With DFT (r2SCAN), we obtain for 6H-perovskite ZnBa$_{3}$Sb$_{2}$O$_{9}$ a strongest IR peak position of 651 cm⁻¹, an intensity of the strongest infrared line of 2081 km/mol, a total IR intensity of 9680 km/mol and a highest polar LO phonon frequency of 727 cm⁻¹.
With DFT (r2SCAN), we obtain for Ba$_{5}$B$_{3}$O$_{9}$Cl [C222$_{1}$, no. 20] a strongest IR peak position of 1180 cm⁻¹, an intensity of the strongest infrared line of 2979 km/mol, a total IR intensity of 12234 km/mol and a highest polar LO phonon frequency of 1317 cm⁻¹.
With r2SCAN+rVV10 and r2SCAN, we obtain for Ir$_{2}$SnS$_{5}$ [P2/m, no. 10] a strongest IR peak position of 315 cm⁻¹, an intensity of the strongest infrared line of 210 km/mol, a total IR intensity of 1239 km/mol and a highest polar LO phonon frequency of 425 cm⁻¹.
With r2SCAN+rVV10 and r2SCAN, we obtain for Rb$_{2}$TeSe$_{4}$ [C2/m, no. 12] a strongest IR peak position of 97 cm⁻¹, an intensity of the strongest infrared line of 427 km/mol, a total IR intensity of 925 km/mol and a highest polar LO phonon frequency of 256 cm⁻¹.